DFT results

1. AlB3Sb2As2 [Cm]: PBEsol volume per atom 17.9 Å³/atom
2. tetragonal MoRh2Zn [I4/mmm]: revTPSS mean density of states in a window of roughly ±0.2 eV centred on EF 0.661 states/eV per atom, avg. Fermi velocity vF 3.273 10⁵ m/s
3. tetragonal Mg3ZnO4 [P4/mmm]: RPA@r2SCAN formation energy from the elements -2.71 eV/atom
4. IrPt [P4/nmm], on the lattice of FePt: r2SCAN (remark: doubtful: it relaxed to a cell whose proportions differ from the given one's by over 8%) calculated energy band gap 0.00 eV
5. hexagonal IrSb [P63/mmc]: PET-OMAD-S (machine-learned potential) stiffness matrix element C44 73.25 GPa, Poisson's ratio νH in the Hill approximation 0.331, polycrystalline longitudinal sound velocity 4.353 km s⁻¹, S-wave velocity of the polycrystalline material 2.187 km s⁻¹, elastic Debye temperature θD 272.1 K
6. rhombohedral NaKCl2 [R-3m]: HSE06 calculated energy band gap 6.37 eV
7. orthorhombic TaNbN2 [Fmmm]: r2SCAN+SOC formation energy from the elements -0.79 eV/atom
8. monoclinic CsC2O2 [C2/m]: r2SCAN volume per atom 18.8 Å³/atom
9. Mg2Cu2Al [Immm], on the lattice of Mg2Pd2Al: PBEsol mean density of states in a window of roughly ±0.2 eV centred on EF 0.296 states/eV per atom, intraband plasma frequency ωp (isotropic average) 6.784 eV, direction-averaged ρλ 10.99 10⁻¹⁶ Ω m²
10. trigonal CsRbTeF6 [P3], (0001)-plane biaxial strain: +1%: r2SCAN+SOC strain energy per atom 0.494 meV atom⁻¹, avg. in-plane stress (+ = tension) 0.423 GPa
11. orthorhombic HfTaNi4Si4 [Cmmm]: HSE06 mean density of states in a window of roughly ±0.4 eV centred on EF 0.348 states/eV per atom, Hill shear modulus 84.40 GPa, E_VRH 222.4 GPa, highest Γ-point phonon frequency of the simulation cell 536.9 cm^-1, ΔE_mix vs. I4/mmm HfNi2Si2 and I4/mmm TaNi2Si2 9.829 meV atom⁻¹, Poisson's ratio νH in the Hill approximation 0.318
12. tetragonal copper thiophosphate (Cu3PS4) [I-42m]: PBEsol me* 0.52 m_e